According to ωB97X-D3(BJ), the homogeneous gas-phase protolytic reaction between GeCl₄ and HN(CH₃)₂ producing GeCl₃N(CH₃)₂ and HCl has an activation entropy at 298 K and 1 bar relative to the separated reactants on the singlet surface of -167.9 J/(mol K) and a ZPE contribution to ΔH‡ relative to the separated reactants on the singlet surface of -0.8 kJ/mol.
At the ωB97X-D3(BJ) level, the homogeneous gas-phase protolytic reaction between Zn(C₂H₅)(NH₂) and NH₃ producing Zn(NH₂)₂ and C₂H₆ shows an activation entropy at 298 K and 1 bar relative to the separated reactants on the singlet surface of -148.3 J/(mol K) and a ZPE contribution to ΔH‡ relative to the separated reactants on the singlet surface of -5.7 kJ/mol.